Simulation summary

With DFT-r2SCAN, we obtain for the (010) face of MnTiVS$_{4}$ (Cm, no. 8) (4.9 Å film) (remark: doubtful) an ionization energy of 5.4 eV.

With PBEsol+D3, we obtain for a nanosheet of germanium phosphide (R3m, no. 160) (1 layer) an ionization energy of 5.8 eV.

With HISS, we obtain for the (001) surface of Ra2ZrO4 (I4/mmm) (13.8 Å film) an ionization energy of 4.7 eV.

Calculations on the (010) face of Ga$_{4}$AlP$_{3}$Sb$_{2}$ (Cm, no. 8) (6.1 Å film) with HSEsol+SOC yield an ionization energy of 5.5 eV.

With DFT-r2SCAN, we obtain for the (010) face of KTO (C2/c, no. 15) (10.6 Å film) an ionization energy of 6.3 eV.

Calculations on the (11$\bar{2}$0) face of MgCd$_{2}$STe$_{2}$ (P3m1, no. 156) (8.8 Å film) with HSEsol yield an ionization energy of 6.2 eV.

Calculations on the (101) face of Cs$_{2}$VCl$_{4}$Br$_{2}$ (I4/mmm, no. 139) (11.9 Å film) with HSE12s yield an ionization energy of 7.1 eV.

Calculations on the (110) surface of MgSnN2 (I-42d) (6.8 Å film) with DFT-HSE06 yield an ionization energy of 5.8 eV.